Calculated properties

Within HSE, Nb4CoAg2 (#65) is found to have a volume of 16.5 Å³ per atom.

Nb2Co3Cu (Ama2) was studied in MACE-MPA-0 (machine-learned potential), where its volume equals 13.0 Å³ per atom.